According to AM05, a neutral Ge vacancy (next to 1 Ge and 3 Si) in ordered Si0.5Ge0.5 [Ama2, No. 40] (32-atom cell, Ge-rich) (remark: doubtful: it includes the strain energy of another functional's geometry) has an E_form of 2.59 eV.
According to DFT-PBEsol, a neutral Y vacancy (16-fold site) in Y3Si2F [P-4m2, No. 115] (24-atom cell, from the pure elements) has an E_form of 2.46 eV.
According to DFT-PBE, a neutral N vacancy (next to 4 B) in Al2B3N4P [Cm, No. 8] (30-atom cell, from the pure elements) (remark: doubtful: it includes the strain energy of another functional's geometry) has an E_form of 4.38 eV.
At the PET-OMat-S (machine-learned potential) level, a neutral In vacancy (next to 1 As and 3 P) in In2Al2PAs3 [R3m, No. 160] (32-atom cell, from the pure elements) shows an E_form of 3.73 eV.
At the r²SCAN+rVV10 level, a neutral Cd vacancy in stannite Cu2CdSnS4 [I-42m] (32-atom cell, from the pure elements) shows an E_form of 2.28 eV.
At the MACE-MPA-0 (machine-learned potential) level, a neutral native C interstitial in 3C-silicon carbide [F-43m, No. 216] (54-atom cell, Si-rich) shows an E_form of 5.41 eV.
According to SevenNet-l3i5+D3(BJ) (machine-learned potential), a neutral Si vacancy in beta-tungsten disilicide (27-atom cell, W-rich) has an E_form of 0.52 eV.
According to DFT-PBEsol, a neutral native P interstitial in InAlPAs [R3m, No. 160] (under -1.5% of biaxial strain in the (0001) plane (on the ordered crystal's own axes), 28-atom cell, from the pure elements) has an E_form of 2.25 eV.
At the SevenNet-0 (machine-learned potential) level, a neutral Ga vacancy in Cu2InGaO4 [C2/m, No. 12] (32-atom cell, from the pure elements) shows an E_form of 4.93 eV.
At the MACE-MPA-0 (machine-learned potential) level, a neutral Ge vacancy in ilmenite-type magnesium metagermanate [R-3, No. 148] (40-atom cell, from the pure elements) shows an E_form of 10.82 eV.
At the DFT-PBEsol level, a neutral interstitial H atom in ordered Mg0.75Zn0.25O [R-3m, No. 166] (32-atom cell, from the pure elements) shows an E_form of 2.92 eV.
According to r²SCAN+rVV10, a neutral B vacancy in AlBNSb [R3m, No. 160] (28-atom cell, from the pure elements) (remark: doubtful: it includes the strain energy of another functional's geometry) has an E_form of -1.18 eV.
According to revPBE, a neutral Cd vacancy in CdAl4 [R-3m] (35-atom cell, Cd-rich) (remark: doubtful: it includes the strain energy of another functional's geometry) has an E_form of -0.44 eV.
According to DFT-PBE, a neutral O vacancy (next to 2 Ge) in GeSiN2O [Cm] (30-atom cell, from the pure elements) (remark: doubtful: it includes the strain energy of another functional's geometry) has an E_form of 2.67 eV.
At the MACE-MPA-0 (machine-learned potential) level, a neutral Zn interstitial in ZnCdIn4O8 [F-43m] (28-atom cell, from the pure elements) shows an E_form of 2.26 eV.
According to PET-OMat-S+D3(BJ) (machine-learned potential), a neutral N vacancy (next to 6 Sc) in Y2Sc2AlN5 [R-3m, No. 166] (30-atom cell, from the pure elements) has an E_form of 3.81 eV.
At the SevenNet-0 (machine-learned potential) level, neutral antisite Si on the Ti sublattice (site 2 of 2) in TiSiC2 [P3m1, No. 156] (32-atom cell, from the pure elements) shows an E_form of 0.12 eV.
According to r²SCAN+D3(BJ), a neutral La vacancy in La2Al2I [P6_3/mmc, No. 194] (30-atom cell, from the pure elements) has an E_form of 2.97 eV.
At the optB88-vdW level, neutral antisite S on the Pt sublattice in PtS2 (platinum disulfide) [P-3m1, No. 164] (27-atom cell, S-rich) (remark: doubtful: it includes the strain energy of another functional's geometry) shows an E_form of 0.58 eV.
According to r²SCAN+D3(BJ)-ATM, a neutral P vacancy (next to 2 P) in HgP4 [P2_1/c, No. 14] (40-atom cell, P-rich) (remark: doubtful: it includes the strain energy of another functional's geometry) has an E_form of 1.54 eV.
According to DFT-PBE, neutral antisite S on the W sublattice in a sheet of WS2 (tungsten disulfide) (36-atom cell, S-rich) (remark: doubtful: it includes the strain energy of another functional's geometry) has an E_form of 3.86 eV.
At the DFT (LDA) level, a neutral interstitial N atom in Ir (iridium) (27-atom cell, from the pure elements) (remark: doubtful: it includes the strain energy of another functional's geometry) shows an E_form of 3.02 eV.
At the MACE-MPA-0 (machine-learned potential) level, a neutral Mo-on-S antisite in WMoSTe3 [P3m1] (24-atom cell, from the pure elements) (remark: doubtful: it includes the strain energy of another functional's geometry) shows an E_form of 4.14 eV.
At the optB88-vdW level, neutral antisite Y on the Sc sublattice in YSc2Al3N6 [C2/m, No. 12] (36-atom cell, from the pure elements) (remark: doubtful: it includes the strain energy of another functional's geometry) shows an E_form of 1.24 eV.
According to DFT-PBE, a neutral O interstitial in Pt2Al3 [P-3m1] (30-atom cell, Pt-rich) (remark: doubtful: it includes the strain energy of another functional's geometry) has an E_form of -0.80 eV.
At the MACE-MPA-0 (machine-learned potential) level, a neutral Na vacancy in NaTiO2 [R3m, No. 160] (28-atom cell, from the pure elements) shows an E_form of -0.34 eV.
At the MACE-MPA-0+D3(BJ) (machine-learned potential) level, a neutral native Li interstitial in Li2NbSbO6 [R3, No. 146] (40-atom cell, from the pure elements) shows an E_form of -1.84 eV.
According to r²SCAN+rVV10, a neutral native O interstitial in Al2O3 (alumina) [R-3, No. 148] (40-atom cell, O-rich) (remark: doubtful: it includes the strain energy of another functional's geometry) has an E_form of 3.08 eV.
According to DFT (LDA), a neutral Ga vacancy in AlGaO3 [R3c, No. 161] (40-atom cell, from the pure elements) (remark: doubtful: it includes the strain energy of another functional's geometry) has an E_form of 9.28 eV.
At the DFT-PBEsol level, a neutral interstitial O atom in Ti5Ge3 [P6_3/mcm, No. 193] (32-atom cell, Ge-rich) shows an E_form of -5.72 eV.
According to r²SCAN+D4, neutral antisite Al on the Ga sublattice (site 1 of 3) in AlGa3N2P2 [P3m1, No. 156] (under +2.4% of biaxial strain in the (0001) plane, 32-atom cell, from the pure elements) has an E_form of -1.23 eV.
According to DFT-PBE, a neutral C-on-N antisite in TaNbCN [P3m1] (36-atom cell, from the pure elements) (remark: doubtful: it includes the strain energy of another functional's geometry) has an E_form of 1.21 eV.